At the scalar-relativistic PBE0 level, a free pair of neutral tin and osmium atoms (lowest potential curve found, separated-atom asymptote set to zero) (remark: not checked against measurements) shows an interaction energy at a separation of 0.4 Å of 8313.3 eV, an interaction energy at a separation of 0.45 Å of 5758.6 eV, an interaction energy at a separation of 0.5 Å of 4119.1 eV, an interaction energy at a separation of 0.6 Å of 2258.6 eV, an interaction energy at a separation of 0.7 Å of 1293.1 eV and an interaction energy at a separation of 0.8 Å of 759.7 eV.
According to DFT-PBEsol, Rh self-diffusion along the coincidence interface of Rh(111) with Ta-terminated WC-type TaN(0001) (16:13 heterointerface supercell, azimuthal angle 13.9°, misfit strain of 1.5% and 1.5% accommodated in TaN) (remark: the same calculation in r2SCAN missed its lab check; an idealized interface) has a Q = E_f + Em along [-101] (E_f = 0 if no defect must form) of 2.99 eV, a Q = E_f + Em along [1-21] (E_f = 0 if no defect must form) of 2.99 eV and an activation energy in the easiest direction minus the bulk value of -1.09 eV.
At the HSE06 on r²SCAN geometries level, an O atom (bonded to 3 Ga at 1.86 to 1.93 Å) in non-crystalline In–Ga–Zn oxide with [In]:[Ga]:[Zn] = 1:3:2 (quenched, defect-free, sample ID 4) (remark: such values missed their lab check; a learned potential made the glass) shows a ¹⁷O quadrupole coupling constant (C_Q) of 6.07 MHz.
According to PBE0-D3(BJ)//ωB97X-D3(BJ), gaseous MoO(NH2) (name: amidooxomolybdenum) (remark: the doublet is spin-contaminated, so the true gap may differ much) has an electronic spin-state splitting E_doublet − E_quartet of 0.59 eV.
At the HSE06 on r²SCAN geometries level, an O atom (bonded to 2 Ga; 3.09 Å from the defect) at an O vacancy (charge +2; the missing O was bonded to 2 In and 1 Zn; nearest metals Zn at 2.0 Å, In at 2.0 Å, In at 2.6 Å, Ga at 3.1 Å and Ga at 3.2 Å) in amorphous InGaZnO4 (cooled at 270 K/ps) (remark: such values missed their lab check; a learned potential made the glass) shows a ¹⁷O quadrupole coupling constant (C_Q) of 5.12 MHz.
According to PBEsol on HSE06 geometries, the V_{O}–H_{i} pair in ordered Hf0.5Zr0.5O2 in Pc, monoclinic (polar orthorhombic phase, Hf and Zr in alternate (001) planes, charge -2, spin 1/2, on the O site with 1 Hf and 2 Zr at a mean 2.11 Å, about C1 symmetry, nucleus: O with 2 Hf at 2.02 to 2.08 Å and 1 Zr at 2.15 Å, 3.24 Å from the atom with the most spin) has an isotropic hyperfine parameter a for ¹⁷O of -8.13 MHz, a ¹⁷O dipolar hyperfine coupling T (A∥ = a_iso + 2T) of -4.67 MHz, an eQV_zz/h at the ¹⁷O nucleus of 1.61 MHz and a Voronoi spin population of the atom of 0.052 electrons.
At the transition-state theory on rev-vdW-DF2//r²SCAN+rVV10 level, the reaction O-H* + HfCp(NMe2)3 → O-Hf(C5H5)(NMe2)2* + HNMe2 (HfCp(NMe2)3 = (cyclopentadienyl)tris(dimethylamido)hafnium) at a full inhibitor layer of ethanol (bound by EtOH + OH* → C2H5O* + H2O; 5.9 per nm²), less one molecule per cell, on amorphous HfO2 with 6.7×10¹⁴ OH/cm² (in-plane cell area 1.19 nm², pressure of the gas 10 Pa) (remark: not checked against measurements; one patch of a glass that a learned potential made; with estimated vibrations) shows a log10 of the site-normalized net reaction rate in s⁻¹ at 150 °C, with competing channels neglected of -28.8, a log10 of the site-normalized net reaction rate in s⁻¹ at 250 °C, with competing channels neglected of -24.7 and a log10 of the site-normalized net reaction rate in s⁻¹ at 350 °C, with competing channels neglected of -21.9.
At the r²SCAN+rVV10 level, the reaction O-H* + Mo(NtBu)2(NMe2)2 → O-Mo(NtBu)(NHtBu)(NMe2)2* (Mo(NtBu)2(NMe2)2 = bis(tert-butylimido)bis(dimethylamido)molybdenum) on amorphous Ta2O5 with 4.7 OH per nm² (1.27 nm² cell) (remark: this method missed its lab check on barriers; crowded by its periodic images; one patch of a glass that a learned potential made; the slab has a lower form) shows an apparent barrier (transition state vs. separated reactants) of -1.29 eV.
According to ωB97X-D3(BJ), gaseous TaCl5(CO)⁺ (doublet, cation of: carbonylpentachlorotantalum) has an E_ZPE of 0.394 eV, a lowest vibrational frequency in the harmonic approximation of 65 1/cm and a largest harmonic wavenumber of 2343 1/cm.
According to transition-state theory on rev-vdW-DF2//r²SCAN+rVV10, the reaction H2 → H* + H* on bare Rh(111) surface (in-plane cell area 0.99 nm², pressure of the gas 10 Pa) (remark: r2SCAN+rVV10 missed its lab check on barriers; assumes that the H is carried off; its electronic state is in doubt; no saddle was found; r2SCAN+rVV10's magnetism here may be an artefact; the adsorbed molecule has a nearly broken bond) has a log10 of the site-normalized net reaction rate in s⁻¹ at 150 °C, with competing channels neglected of 5.3, a log10 of the site-normalized net reaction rate in s⁻¹ at 250 °C, with competing channels neglected of 5.2, a log10 of the site-normalized net reaction rate in s⁻¹ at 350 °C, with competing channels neglected of 5.2 and a log10 of the site-normalized net reaction rate in s⁻¹ at 450 °C, with competing channels neglected of 5.1.
At the DFT-PBEsol level, Gd,Si-codoped polar orthorhombic (Pca2_1) ZrO2 with Gd on 12.5% and Si on 6.25% of the cation sites and compensating vacancies on 3.12% of the O sites (cell and ions relaxed to zero stress, single Zr26Gd4Si2O62 SQS cell) (remark: the polar phase is strongly distorted) shows a mean static dielectric constant at fixed strain of 35.9, a static relative permittivity εr along the long axis a at constant strain of 23.8, a constant-strain static dielectric constant, b-axis component of 30.6 and a polar-axis (c) static dielectric constant, strain-clamped of 53.3.
At the ωB97M-V//r²SCAN+rVV10 level, SiH4 adsorbed on GaN(0001), with OH on three in four of the top Ga atoms and H2O on the rest (coverage 0.95 per nm², reacted: split into SiOH4 (with OH from the surface, unbound) and H (on Ga), 1 Si-H bond opened) (remark: not checked against measurements; the slab has an unscreened polarization field; the surface is metastable, as it has a lower form; other products may be lower) shows a reactive adsorption energy relative to the gas-phase molecule (negative = exothermic) of -0.76 eV.
At the HISS level, the Cu_{i} defect in Si-I (total magnetic moment 0 μB for q = +1 and 1 μB for q = 0) (remark: depends on the cell's size; such barriers missed their lab check, and real ones can be far lower) shows a classical electron trapping barrier from configuration-coordinate potential energy curves, defect charge +1 before capture of 0.34 eV and a Marcus barrier for conduction-band electron capture by the +1 charge state of 0.24 eV.
According to r²SCAN+rVV10, one Kr atom in densified form of amorphous SiO2 (at the transition state in the bottleneck of one simulation cell, within a ring of 9 Si and 9 O, centered 1.43 Å from the nearest atom of the unperturbed glass, shortest contact Kr···O 2.59 Å) (remark: the glass is a bond-switching model) has a net atomic charge on Kr (Bader) of 0.02 e, a Δr_max of the host atoms of 1.27 Å and an E_strain (glass) of 2.13 eV.
According to DFT (LDA), rutile TiO2 with 2 Ti replaced by Al and 1 oxygen vacancy in a supercell of 16 formula units ((101) film, biaxial strain ε = -2%, minimum-energy configuration among those sampled, P1) (remark: not checked against measurements; the rutile cell can't hold a distortion that may lower it; for one orientation of the dopants) has a deformation energy vs. the unstressed lattice of 27.2 meV per formula unit and a mean in-plane stress σ∥ (tension positive) of -7.5 GPa.
At the LAK on r²SCAN geometries level, a Ga atom (bonded to 4 O; 3.91 Å from the defect) at interstitial H (charge -1; as H on metal; nearest metals Ga at 1.5 Å, Ga at 1.9 Å, Ga at 2.9 Å, Ga at 3.2 Å and Ga at 3.3 Å) in amorphous Ga2O3 (a-Ga2O3) (remark: such values missed their lab check; a learned potential made the glass; usually not the lowest form at this charge; the sign means little, as η is near 1) shows a nuclear quadrupole coupling constant C_Q of ⁷¹Ga of -17.3 MHz.